Simulation summary

antipolar Pbca-Hf$_{0.5}$Zr$_{0.5}$O$_{2}$ with 12.5% of the host cations replaced by scandium and 3.12% of the oxygen sites left vacant to compensate, in-plane cell vectors of the polar phase's (001) plane scaled by +2% biaxial strain, own orientation of lowest energy, one special quasi-random Hf$_{14}$Zr$_{14}$Sc$_{4}$O$_{62}$ cell / DFT (PBEsol) (remark: not checked against measurements) / energy relative to the polar o-phase (Pca2_1) film -14.7 meV per formula unit
oxygen vacancy (V_O) in the vicinity of the β-Ga$_{2}$O$_{3}$($\bar{2}$01)/amorphous SiO$_{2}$ interface, 1.0 Å deep, β-Ga$_{2}$O$_{3}$ side of interface 1 / DFT (r2SCAN) (remark: one site in one model; a metastable level in HSE06; the same calculation in HSE06 missed its lab check) / Fermi-level position of the +1/0 charge-state crossover above the β-Ga$_{2}$O$_{3}$ VBM 1.40 eV
Hf at the coincidence interface of Cu(111) with N-terminated WC-type TaN(0001), one solute atom per 0.66 nm², matched at 4:3 surface cells, rotated by 30°, TaN strained by -0.6% and -0.6% / DFT (r2SCAN) (remark: this method missed its lab check; an idealized interface, with no sites tried inside the TaN; may depend strongly on the coverage; the two sides sheared, so it depends on the coverage; the fracture surfaces are metastable) / solute-induced change in the work of separation per solute atom in the Rice-Wang model, solute on the TaN side after fracture (negative = embrittling) -1.03 eV / ΔW$_{sep}$ (solute on the TaN fracture surface) -0.25 J/m^2
otherwise H-saturated Si(110) surface, band of the twist of SiH2 bonded to C and Si (mixed with the rock of CH3 bonded to Si; bend of SiH bonded to three Si; one mode per cell) at the reacting site after the step SiH3CH3(g) → SiH2CH3* + H* (at two bonded surface atoms (bare Si and bare Si)), 1.3 nm² supercell / r²SCAN+rVV10 (remark: not checked against measurements; the product may have lower forms) / IR intensity per cell with the field normal to the surface 1.0 km/mol
bilayer of GaSe-type GaInS2 (S-Ga-In-S from the bottom) on ZrS2 in AbC BaaB stacking, site letters run upward, cations lowercase and anions uppercase, layers constrained to equal in-plane lattice constants / optB86b-vdW (remark: not checked against measurements) / energy relative to AbC AccA stacking 10.97 meV per unit cell / interlayer separation measured between the facing planes of atoms 3.064 angstrom / ΔV (top vacuum − bottom vacuum) -416.8 mV / in-plane rigid-layer mode frequency 14.5 cm⁻¹ / rigid-layer LBM frequency 32.7 cm⁻¹
the reaction SiH4* → SiH3* + H* on Si-terminated TaSi2(10-12) precovered with 19.6 F per nm², 1.53 nm² cell / RPBE//rev-vdW-DF2 (remark: the layer has a lower arrangement that the search missed; the surface itself rearranges; may include a further rebuilding of the surface; only an estimate, as no saddle converged; a reactant or product has no intact minimum) / E$_{a}$,app (from the gas-phase reactant) 2.97 eV
ordered Hf$_{0.5}$Zr$_{0.5}$O$_{2}$ (Pc), substitutional S on the O site (SO), 2Hf+1Zr-coordinated O site (mean 2.11 Å), net spin polarization 0 μB in the +4 charge state and 1 μB in the +3 charge state, +4 state taken in its metastable configuration / HISS (remark: it has rearranged away from the named sites; one charge is never the lowest (negative U); such values missed their lab check) / photoluminescence linewidth at 0 K for recombination of a conduction-band electron with the defect in charge state +4 0.58 eV
Al/Ru-terminated RuAl(110) with adsorbed HMe-amd, HMe-amd: N,N'-dimethylacetamidine / detailed balance with unit sticking on r²SCAN+rVV10//rev-vdW-DF2 (remark: the same calculation in rev-vdW-DF2 missed its lab check on binding energies; the slab's lower magnetic state isn't used) / log10 of the rate constant for desorption in s⁻¹ at 200 °C -3.7 / log10 of the rate constant for desorption in s⁻¹ at 300 °C 0.4 / log10 of the rate constant for desorption in s⁻¹ at 400 °C 3.2
SiCl$_{4}$* dissociation into SiCl$_{3}$* and Cl* on Si-terminated Mo$_{3}$Si(110) with 8.9 preadsorbed O atoms per nm², 1.35 nm² surface supercell / rev-vdW-DF2 (remark: this method missed its lab check on clean surfaces' barriers; the layer has a lower arrangement that the search missed; the layer rearranges into a higher form than its reference, and a lower one may exist) / activation barrier relative to the adsorbed reactant 1.25 eV / E$_{a}$,app (from the gas-phase reactant) 0.79 eV
gas-phase ligand exchange CpRu(CO)2Et + TiCl$_{4}$ → CpRu(CO)2Cl + Ti(C$_{2}$H$_{5}$)Cl$_{3}$ / ωB97M-V//ωB97X-D3(BJ) / Eckart-barrier tunneling enhancement factor at the highest saddle point at 100 °C 1 / Eckart-barrier tunneling enhancement factor at the highest saddle point at 200 °C 1 / Eckart-barrier tunneling enhancement factor at the highest saddle point at 300 °C 1 / Eckart-barrier tunneling enhancement factor at the highest saddle point at 400 °C 1
cubic zinc-blende ZnO with Zr substituted on 4.17% of the cation sites and 4.17% of the cation sites left vacant for charge compensation, zero external stress, random alloy modelled by one Zn$_{44}$Zr$_{2}$O$_{48}$ SQS / r²SCAN+rVV10 (remark: not checked against measurements) / total energy relative to the wurtzite structure 1.4 meV per formula unit
clean anatase TiO$_{2}$(101) surface, C atom (bonded to 3 H and N; one of 4 alike) of intact adsorbed SiMe2(NMe2)2, 0.86 nm⁻² coverage / PBEsol ΔSCF on r²SCAN+rVV10 geometries (remark: not checked against measurements) / carbon 1s core-level shift (CLS) vs. the C atom with 3 H and one N as nearest neighbours in the free SiMe2(NMe2)2 molecule -0.25 eV
interstitial hydrogen near the interface between amorphous HfO$_{2}$ and the underlying amorphous Al$_{2}$O$_{3}$, on the a-HfO$_{2}$ side, 2.7 Å from interface 1, bonds: 1 O at charge +1, 2 Hf at charge -1 / DFT (r2SCAN) (remark: one site in one model; includes a wider rearrangement of the stack; the H stays a proton, with its electrons on the stack's own atoms; its depth differs with its charge; the same calculation in HSE06 missed its lab check) / effective Hubbard correlation energy U of the defect at charge 0 -2.72 eV
(010) surface of fluorinated β-Ga$_{2}$O$_{3}$, 11.6 F atoms/nm², ligand transfer F* + NbCl5 → Cl* + NbFCl4, which hands Cl to a top Ga atom (originally bonded to 3 F and 2 O), surface unit cell of 1.37 nm² / HSE06-D3(BJ)//r²SCAN+rVV10 (remark: not checked against measurements; the ligand ends on another atom; the surface is metastable, as it has a lower form) / reaction energy from the most strongly bound state found to the separated products 2.03 eV
an O vacancy with added 2 F near the interface of monoclinic HfO2(001) on amorphous SiO2, 1.5 Å into the monoclinic HfO2 from interface 1 / hybrid DFT (HSE06) (remark: one site in one model; one charge is only metastable; this method missed its lab check) / trap energy above the monoclinic HfO$_{2}$ valence band, -1/-2 transition 6.03 eV
Cu (Fm-3m), randomly placed Ta atoms on Cu sites, 2.9 per 100 lattice sites, atoms at rest, averaged over directions / PBEsol + Kubo-Greenwood / residual (zero-temperature) resistivity 36.5 μΩ-cm / specific residual resistivity of the defects ρ$_{0}$/c 13 μΩ cm per % of sites
Cu(dmap)2 adsorbed on Al-terminated θ-CuAl2(001) precovered with 15.9 Al per nm², 1.83 nm² cell, dmap: 1-dimethylamino-2-propoxide / RPBE//rev-vdW-DF2 (remark: the same calculation in rev-vdW-DF2 missed its lab check on clean surfaces; an adsorbed state may be short-lived; a bond is so stretched that an adsorbate may be little more than its pieces; the clean surface was searched harder than the layer; it binds differently on the clean surface) / coverage-induced change in adsorption energy from the clean surface (positive if weaker) 0.02 eV
clean β-Si$_{3}$N$_{4}$(0001) surface, C atom (in C8H12Pt; bonded to 3 H and Pt; C-Pt 2.05 Å) of reacted Pt(MeCp)Me3 (split into C9H15Pt (on N and Si) and H (on N)), 0.67 nm⁻² coverage / r²SCAN ΔSCF on r²SCAN+rVV10 geometries (remark: not checked against measurements; the surface is metastable, as it has a lower form; other products may be lower) / core-level C 1s binding-energy shift (relative to C bonded to 3 H and Pt in gaseous Pt(MeCp)Me3) 0.31 eV / initial-state part of the C 1s shift (relative to C bonded to 3 H and Pt in gaseous Pt(MeCp)Me3) 1.22 eV / final-state (screening) part of the C 1s shift (relative to C bonded to 3 H and Pt in gaseous Pt(MeCp)Me3) -0.91 eV
sapphire (Al$_{2}$O$_{3}$), substitutional N on the O site next to substitutional Zr on the Al site (NO–ZrAl), charge +1, spin 1/2, about C1 symmetry, nucleus: Zr with 5 O at 1.97 to 2.17 Å and 1 N at 2.18 Å, part of the defect, 2.18 Å from the atom with the most spin / hybrid DFT (HSE06) (remark: the isotropic part is numerically unsure by about 3 MHz; the isotropic part lacks core polarization) / ⁹¹Zr principal hyperfine coupling constant of smallest magnitude -30.3 MHz / zirconium-91 principal hyperfine coupling (intermediate in magnitude) -31.3 MHz / ⁹¹Zr principal hyperfine coupling constant of largest magnitude -64.8 MHz
Fe_3 on bare Ge(100)-p(2×2) featuring buckled surface dimers, no passivation, lowest-energy structure found, surface reactions included / r²SCAN+rVV10 (remark: this method missed its lab check; may include a change of the surface itself; an atom lies within the surface; the lowest form lies wholly beneath the top layer; it reacts with the surface, and a lower structure may well be missing) / binding energy per atom relative to isolated adatoms (positive = bound) -0.09 eV / energy per metal atom referenced to the bulk phase of the metal 0.81 eV / average binding energy per atom of the supported cluster, free-atom reference (positive = bound) 4.07 eV
amorphous 1:1:4 indium-gallium-zinc oxide, O atom (bonded to 4 Zn; 3.18 Å from the defect) at an O vacancy holding one H (charge +1; as H on metal; the missing O was bonded to 1 Ga and 2 Zn; nearest metals Ga at 1.8 Å, Zn at 2.1 Å, Zn at 2.8 Å, Zn at 3.2 Å and Zn at 3.3 Å) / LAK on r²SCAN geometries (remark: such values missed their lab check; a learned potential made the glass) / ¹⁷O quadrupole coupling C_Q (eQV_zz/h) 1.73 MHz
rocksalt MgO, substitutional Ga on the Mg site (GaMg), total magnetic moment 1 μB for q = 0 and 0 μB for q = -1 / hybrid DFT (HSE06) (remark: one charge is never the lowest (negative U); such values missed their lab check) / relaxation energy in charge state 0, from the equilibrium geometry of charge state -1 1.44 eV / S (q = 0, from the q = -1 geometry) 21 / ħω_eff, charge state q = 0, along the 0/-1 configuration coordinate 61 meV / relaxation energy in charge state -1, from the equilibrium geometry of charge state 0 1.32 eV / S (q = -1, from the q = 0 geometry) 18 / ħω_eff, charge state q = -1, along the 0/-1 configuration coordinate 65 meV
Ge dangling bond (backed by two Ge and one Si) with N in place of the Ge near the interface of SiO2 on relaxed Si0.25Ge0.75(001), in the Si$_{0.25}$Ge$_{0.75}$, 0.5 Å away from interface 2 / TASK (remark: one site in one model; the same calculation in HSE06 missed its lab check) / thermodynamic charge-state transition energy (-1/-2) from the valence band top of Si$_{0.25}$Ge$_{0.75}$ 0.56 eV
bare monoclinic HfO2(-111), reaction H2S → SH* + H* (dissociative adsorption), 1.31 nm² cell / rev-vdW-DF2//r²SCAN+rVV10 (remark: r2SCAN+rVV10 missed its lab check on barriers) / activation energy E$_{a}$ measured from the adsorbed state 0.01 eV / ΔE$_{TS}$ (vs. separated reactants) -0.82 eV / reverse barrier 0.34 eV